First-principles data

## ScLuS₂ (R3̄m, No. 166)
phonons alone in r²SCAN, at 300 K results
electronic mean free path ℓ at room temperature calculated with r²SCAN: 2.8 nm